DFT (r2SCAN) gives AuGeLaZn2 (space group Imm2) an ε′(633 nm) of 1.9 and an imaginary permittivity ε″ at 633 nm of 18. DFT (r2SCAN) gives NNi2Zr6 (space group C2/m) an ε′(633 nm) of -1.1 and an imaginary permittivity ε″ at 633 nm of 21. DFT (r2SCAN) predicts that AlNi3Zn2 (space group P-3m1) has an ε′(633 nm) of -5.2 and an imaginary permittivity ε″ at 633 nm of 11. r2SCAN+rVV10 predicts that BiNb3Te3 (space group P63/m) has an ε′(633 nm) of 7.9 and an imaginary permittivity ε″ at 633 nm of 15. DFT (r2SCAN) predicts that LaZrAsO (space group P4/nmm) has an ε′(633 nm) of 9.3 and an imaginary permittivity ε″ at 633 nm of 3.3. DFT (r2SCAN) gives PdPtZn3 (space group Cmcm) an ε′(633 nm) of -9.2 and an imaginary permittivity ε″ at 633 nm of 13. DFT (r2SCAN) predicts that CrFe2MnN (space group P4/mmm) has an ε′(633 nm) of 7.0 and an imaginary permittivity ε″ at 633 nm of 19. DFT (r2SCAN) predicts that Ba3Pd4P4 (space group C2/m) has an ε′(633 nm) of 1.9 and an imaginary permittivity ε″ at 633 nm of 7.3.